Computed values

| crystal | symmetry | case | method | electronic density of states near the Fermi level (within about 0.2 eV) [states/eV per atom] | elastic strain energy [meV/atom] | direction-averaged in-plane stress σ_ip (positive for tension) [GPa] |
|---|---|---|---|---|---|---|
| Mg4ZrAg5 | P4/mmm | -1% biaxial strain in the (110) plane | r2SCAN | 0.455 | 1.843 | -1.496 |